- Ge–VO pair (threefold O site) in ZrO2 at Δμ(O) = −3 eV: VASP (HSE06 single points, Freysoldt) (remark: Fermi level 2 eV below the conduction edge) E^f 2.55 eV